First-principles data

* Cs$_{2}$SrMnBr$_{6}$ (cesium strontium manganese bromide) [P$\bar{3}$m1]: DFT (r2SCAN) volume 38.6 Å³/atom
* CaLa2Ru [C2/m]: DFT (r2SCAN) volume 32.3 Å³/atom
* TeSe2, S substituting for Se in a sheet, 1 in 24: N12 ionization energy 5.04 eV
* TiSe [P-6m2], (11-20) surface, 11.8 Å film: SevenNet-l3i5 (machine-learned potential) surface energy 0.89 J/m2
* Ge$_{2}$HfO$_{8}$Ti [Imm2], neutral oxygen vacancy defect (v$_{\mathrm{O}}$) (site 1 of 4), 24 atoms/cell: hybrid DFT (HSE06) mean outward shift of the defect site's first shell of neighbours 0.013 Å, largest shift of a host atom 0.279 Å
* BaO$_{6}$RhTe [P312]: DFT (r2SCAN) volume 15.3 Å³/atom
* Ni$_{18}$Al$_{4}$GaSi (nickel aluminum gallium silicide) [I4/mmm]: PET-OMat-S (machine-learned potential) volume 11.2 Å³/atom
* FrTlCl$_{3}$ (francium thallium chloride) [Fm$\bar{3}$m], (1 1 0) surface plane, 11.7-Å-thick slab: DFT (r2SCAN) electron affinity 5.07 eV